Compound & System & Theory & Remark & O 1s BE shift (initial state only) vs. mean O BE of the defect-free film [eV] & Defect-induced initial-state shift in the O 1s binding energy of the same atom [eV] \\
\hline
a-InGaZnO4 (cooling rate 270 K/ps) & O atom (bonded to 1 Ga and 3 Zn; to 1 Ga and 2 Zn without the defect; 3.05 Å from the defect) at interstitial H (charge +1; as a hydroxyl; nearest metals Zn at 2.3 Å, Zn at 2.4 Å, Ga at 2.5 Å, Ga at 2.8 Å and In at 3.2 Å) & r²SCAN & not checked against measurements; a learned potential made the glass; without the cell's charged background, about 0.2 eV higher per unit of positive charge; with the core hole its sign may differ & 0.22 & 0.47 \\
amorphous In-Ga-Zn oxide (In:Ga:Zn = 4:2:3) & O atom (bonded to 2 In and 1 Zn; 2.79 Å from the defect) at an O vacancy (charge +2; the missing O was bonded to 2 In and 2 Zn; nearest metals Zn at 2.3 Å, In at 2.5 Å, Zn at 2.6 Å, In at 3.1 Å and In at 3.3 Å) & r²SCAN & not checked against measurements; a learned potential made the glass; without the cell's charged background, about 0.2 eV higher per unit of positive charge; with the core hole its sign may differ & -0.13 & 0.20 \\
amorphous In-Ga-Zn oxide (In:Ga:Zn = 2:1:1) & O atom (bonded to 1 In and 2 Ga; 3.89 Å from the defect) at an O vacancy holding one H (charge +1; as H on metal; the missing O was bonded to 1 In, 1 Ga and 1 Zn; nearest metals Ga at 1.8 Å, In at 2.3 Å, Zn at 2.6 Å, Ga at 3.3 Å and Zn at 3.5 Å) & r²SCAN & not checked against measurements; a learned potential made the glass; without the cell's charged background, about 0.2 eV higher per unit of positive charge; with the core hole its sign may differ & 0.11 & 0.04 \\
amorphous In2O3 & O atom (bonded to 4 In; 2.75 Å from the defect) at interstitial H (charge -1; as H on metal; nearest metals In at 1.8 Å, In at 2.3 Å, In at 2.5 Å, In at 2.5 Å and In at 3.2 Å) & r²SCAN & not checked against measurements; a learned potential made the glass; usually not the lowest form at this charge; without the cell's charged background, about 0.2 eV higher per unit of positive charge; with the core hole its sign may differ & -0.56 & 0.17 \\
amorphous In-Ga-O with In:Ga = 1:1 & O atom (bonded to 1 In and 2 Ga; 2.78 Å from the defect) at an O vacancy holding one H (charge +1; as H on metal; the missing O was bonded to 1 In and 3 Ga; nearest metals Ga at 1.8 Å, In at 2.0 Å, Ga at 2.5 Å, Ga at 2.7 Å and Ga at 3.0 Å) & r²SCAN & not checked against measurements; a learned potential made the glass; without the cell's charged background, about 0.2 eV higher per unit of positive charge; with the core hole its sign may differ & 0.02 & 0.16 \\